DFT results

Task: estimate the SevenNet-0 (machine-learned potential) result for monoclinic C2N5Ti7 (space group C2/m) (C2/m configuration, 43% heteroatomic pairs).
Answer: energy relative to the C2/m ordering with 52% unlike pairs 8.541 meV atom⁻¹